Calculated properties

When K4ZnAsP (R3m) is calculated with PBE+D3, the electron effective mass is 0.24 m_e.

We ran PBEsol on body-centered cubic rubidium and found that its resistivity at 300 K is 13.7 μΩ cm. In experiments on it, the resistivity is 11.54 μΩ cm (bcc, 273 K).